First-principles data

Compound, System, Method, Remark, Result
"m-Hf0.5Zr0.5O2 (001) slab in vacuum (P21/c, 6 cation layers)", "Hf and Zr in alternate planes, with 4 H2O taken up on each face per 27 Å² cell", one-shot HSE06 on r2SCAN+rVV10 orbitals and geometries, not checked against measurements; some molecules are loosely bound and turn easily; sensitive to the arrangement of H; the k-mesh can miss a band edge, ionisation energy I measured to the lower of the slab's two vacuum levels 7.49 eV; electron affinity Eea of the termination with the lower vacuum energy 1.91 eV
an α-In2Se3-type monolayer of AlGaS2Se (S-Al-Se-Ga-S from the bottom), "the polar form is the one with its fourfold metal below, in a form with sixfold metals and the middle anion off-centre, on its own relaxed lattice", LDA, not checked against measurements, energy relative to the polar phase -229.90 meV per 5-atom cell